Calculated properties

| Compound | Case | Theory | Remark | Result |
|---|---|---|---|---|
| reaction Ru(C6H6)* + O* → Ru* + cyclo[CH(O)CHCHCHCHCH]* on Ru(0001) | - | r2SCAN+rVV10//rev-vdW-DF2 | this method puts whole depositions too far uphill | reaction energy at infinite separation of the adsorbed species 1.00 eV |
| a-Al₂O₃ (7.2 OH/nm²) | reaction O-H* + Hf(OtBu)4 → O-Hf(OtBu)3* + tBuOH (Hf(OtBu)4 = tetrakis(tert-butoxo)hafnium), 2.22 nm² cell | ωB97M-V//r2SCAN+rVV10 | not checked against measurements; one patch of a glass that a learned potential made; other bonds change too; the slab has a lower form | ΔEr for forming the adsorbed products from the non-interacting reactants -2.57 eV; energy of the separated products relative to the separated reactants -1.72 eV; reaction energy for desorption of the gaseous product 0.86 eV |
| a-Si₃N₄ with 4.3 NH₂/nm² and 4.3 NH/nm² | reaction N-H* + Ru(C6H6)(chd) → N-Ru(C6H6)(chd·H)* (Ru(C6H6)(chd) = (benzene)(1,3-cyclohexadiene)ruthenium) at a full inhibitor layer of acetylacetone (enol) (bound by Hacac + NH2* → C5H7O2* + NH3; 3.4 per nm²), less one molecule per cell,, 1.16 nm² cell | optB88-vdW//r2SCAN+rVV10 | not checked against measurements; a spectator ligand has slipped on or left its metal; its edge-sharing tetrahedra may be unusually reactive; one patch of a glass that a learned potential made; the slab has a lower form | ΔEr for forming the adsorbed products from the non-interacting reactants 0.92 eV |
| dissociation of adsorbed HCN into CH* and N* on Si-terminated t-WSi₂(112) (tetragonal) | - | optB88-vdW//rev-vdW-DF2 | not checked against measurements; the surface itself rearranges | reaction energy at infinite separation of the adsorbed species -1.05 eV |
| the reaction CH3NC* → CH2NC* + H* on Rh(111) | - | rev-vdW-DF2 | not checked against measurements | reaction energy at infinite separation of the adsorbed species 0.18 eV |
| the reaction Al(CH3CH(CH2)CH3)(CH2CHCH2)* → Al(CH3CH(CH2)CH3)* + CH2CHCH2* on Al/Ir-terminated IrAl(110) | - | optB88-vdW//rev-vdW-DF2 | this method puts whole depositions too far uphill | reaction energy at infinite separation of the adsorbed species -0.47 eV |
| the reaction W((CH3)3CN)2* + O* → W(CH3C(CH2)(CH3)N)((CH3)3CN)* + OH* on W(110) | - | RPBE//rev-vdW-DF2 | this method puts whole depositions too far uphill; a ligand is bound by another atom than usual | reaction energy at infinite separation of the adsorbed species 1.35 eV |
| amorphous SiO2 with 4.1 OH per nm² | reaction C6H15OSi* + H* → C6H16OSi at a full inhibitor layer of butyl(dimethylamino)dimethylsilane (bound by SiMe2(nBu)(NMe2) + H* → SiC6H15* + C2H7N; 2.1 per nm²), 1.45 nm² cell | ωB97M-V//r2SCAN+rVV10 | r2SCAN+rVV10 missed its lab check on layers' densities and losses; one patch of a glass that a learned potential made; the slab has a lower form | reaction energy with products adsorbed 2.03 eV; E_rxn, separated final state 3.10 eV; reaction energy for desorption of the gaseous product 1.07 eV |